Simulation summary

We ran DFT (r2SCAN) on Cr2ZnC (P63/mmc, hexagonal) (remark: doubtful) and found that its largest atomic spin magnetic moment is 1.447 Bohr magnetons.